DFT results

ferroelectric t-PbTiO$_3$(001) (P4mm) between (001)-oriented platinum plates with no voltage across them, 17 cation planes thick, ending in PbO, fcc Pt strained to fit the film, abrupt single-domain model, with Sr in place of all the outermost cations at its top interface, polarized away from the top interface by LDA on r2SCAN+rVV10 geometries (remark: not checked against measurements) → change in conduction band offset at the top electrode relative to the stoichiometric interface 0.22 eV
amorphous In-Ga oxide (In:Ga = 3:1), O atom (bonded to 2 In and 1 Ga; 3.04 Å from the defect) at an O vacancy holding one H (charge +1; as H on metal; the missing O was bonded to 1 In and 2 Ga; nearest metals Ga at 1.8 Å, Ga at 2.2 Å, In at 2.3 Å, In at 3.2 Å and Ga at 3.2 Å) by LAK on r2SCAN geometries (remark: such values missed their lab check; a learned potential made the glass) → nuclear quadrupole coupling constant C_Q of ¹⁷O 4.80 MHz
monoclinic HfO2 (P21/c), Si on Hf's site next to Sn on Hf's site, charge -2, atom: O with 1 Si at 1.66 Å, 1 Hf at 2.10 Å and 1 Sn at 2.42 Å, 1.7 Å from the defect by PBEsol ΔSCF on r2SCAN geometries (remark: such values missed their lab check) → O 1s BE shift referenced to the same crystallographic site in the pristine host -0.04 eV, O 1s core-level binding energy shift relative to the average over O sites in the perfect crystal -0.27 eV
C (Fd-3m), interstitial C next to interstitial C, charge -1, spin 1/2, about C1 symmetry, nucleus: C with 4 C at 1.53 to 1.55 Å, 2.4 Å from the atom with the most spin by DD-PBE0 on HSE06 geometries → A$_{iso}$(¹³C) 31.8 MHz, dipolar ¹³C hyperfine coupling constant T (A∥ = a$_{iso}$ + 2T) 1.76 MHz, local spin population from Voronoi analysis 0.021 electrons